First-principles data

MgSiN2 [I-42d], at 15 GPa / r²SCAN / mean atomic volume: 9.8 A^3/atom